First-principles data

Task: estimate the PBEsol result for SnSi2O6 (C2).
Answer: mean distance from Si to its 4 nearest neighbours 1.632 Å and mean distance from Sn to its 4 nearest neighbours 1.938 Å

Q: What does optB86b-vdW give for ZrSnHf2Si4O16 (Immm) (remark: doubtful: it includes the strain energy of another functional's geometry)?
A: The energy of mixing from SnHfSi2O8 and ZrHfSi2O8 in the Cmmm structure is -0.364 meV/atom.

Task: estimate the PBEsol result for the phenacite-type trigermanium tetranitride (0001) surface (film 6.2 angstroms in thickness).
Answer: ionization energy 6.26 eV

Task: estimate the optB86b-vdW result for alpha-TiPd (remark: doubtful: it includes the strain energy of another functional's geometry).
Answer: energy of formation -0.55 eV/atom

Task: estimate the HSE03 result for LiCaN (lithium calcium nitride) (Pnma).
Answer: theoretical widest gap near the Fermi level 2.175 eV and theoretical gap between filled and empty levels 2.175 eV

Task: estimate the PBE result for the zinc germanium dinitride (11-20) surface (P3m1) (film 8.0 angstroms in thickness).
Answer: mean distance to the nearest neighbour 1.876 Å, distance between the film's outermost nuclei 6.850 Å and shortest distance between two atoms 1.768 Å

Q: What does r2SCAN give for Pb substituting for In (site 2 of 3) in InAlPAs (Pm) (1 in 6)?
A: The substitution energy is 1.70 eV.

Q: What does r2SCAN give for the hafnium(IV) selenide (001) surface (P21/c) (film 16.2 angstroms in thickness)?
A: The electron affinity is 4.41 eV.

Q: What does PBE give for L12 Ag3Au (Pm-3m)?
A: The transverse speed of sound in a polycrystal is 1.526 km/s, the elastic Debye temperature is 196.3 K and the highest zone-centre vibration of the computed cell is 164.3 cm⁻¹.

Q: What does WC give for the ordered In0.5Al0.5Sb (11-20) surface (P3m1) (film 8.9 angstroms in thickness)?
A: The electron affinity is 3.90 eV.

Q: What does LDA give for a neutral O interstitial in zinc-blende CdSe (F-43m) (32-atom cell)?
A: The theoretical widest gap near the Fermi level is 0.533 eV and the theoretical gap between filled and empty levels is 0.533 eV.
Measurements on undoped CdSe (sphalerite, F-43m) find a band gap of 1.7 eV (300 K, direct).

Task: estimate the PBEsol result for a neutral La-on-Li antisite in Li-La-In compound LiLaIn6 (P4/mmm) (simulation box of 32 atoms).
Answer: density of states within about 0.4 eV of the Fermi level 0.487 states/eV per atom

Task: estimate the revPBE result for La4Hf3ZrO14 (lanthanum hafnium zirconium oxide) (R-3m) (remark: doubtful).
Answer: hole mass (harmonic mean over directions) 0.776 m_e

Task: estimate the PBEsol result for Mg3SeTe2 (I-4m2).
Answer: theoretical widest gap near the Fermi level 2.088 eV and theoretical gap between filled and empty levels 2.088 eV

Q: What does PBEsol give for Al on the Sn site in ordered Sn0.25Ge0.75 (P63mc) (with 25% aluminum)?
A: The density of states within about 0.4 eV of the Fermi level is 0.169 states/eV per atom.

Task: estimate the PBE result for the (110) surface of LiAg2Ga (Fm-3m) (9.0 Å film).
Answer: surface energy 0.72 J/m2

Q: What does PBE give for Hf2TaNb2N5 (hafnium tantalum niobium nitride) (Imm2)?
A: The volume is 11.2 Å³/atom.

Task: estimate the SevenNet-0 (machine-learned potential) result for the (100) surface of stishovite (SiO2) (P42/mnm) (8.4 Å film).
Answer: surface energy 1.07 J/m2
Measurements on SiO2 (amorphous) find a mean surface energy of 0.259 J/m² (296 K, heat of solution).

Q: What does r2SCAN give for a neutral C vacancy in Hf5C2N3 (C2/m) (pure-element reservoirs, 30-atom supercell) (remark: doubtful: it includes the strain energy of another functional's geometry)?
A: The defect formation energy is 2.18 eV.

Q: What does LDA give for the rock-salt lithium chloride (110) surface (film 12.6 angstroms in thickness)?
A: The ionization energy is 6.76 eV.

Q: What does revPBE give for L11 NiCu (remark: doubtful)?
A: The density of states within about 0.2 eV of the Fermi level is 0.828 states/eV per atom.

Q: What does optB86b-vdW give for a 2D sheet of TiSnS2Se2 (P2/m) (2 layers thick)?
A: The density of states within about 0.2 eV of the Fermi level is 0.240 states/eV per atom.

Q: What does PBEsol give for As on the Te site (site 2 of 3) in PtSTe (Cm) (1 out of 12)?
A: The substitution energy is -0.03 eV.

Task: estimate the LDA result for the GaAlNP (11-20) surface (P3m1) (film 5.2 angstroms in thickness).
Answer: electron affinity 4.42 eV